VAl (space group Cmmm) / GGA-PBEsol / electron-phonon coupling constant λ: 0.266 / electrons' mean free path at 300 K: 8.981 nm
CuAl3 (space group C2/c) / GGA-PBEsol / electron-phonon coupling constant λ: 0.405 / electrons' mean free path at 300 K: 13.51 nm
YCuZn (space group Cmcm), on the lattice of YPdZn / r²SCAN / electron-phonon coupling constant λ: 0.613 / electrons' mean free path at 300 K: 4.493 nm
Ta2V4CN2 (space group C2), constrained to the Ta2Nb4CN2 lattice / r²SCAN / electron-phonon coupling constant λ: 0.571 / electrons' mean free path at 300 K: 2.409 nm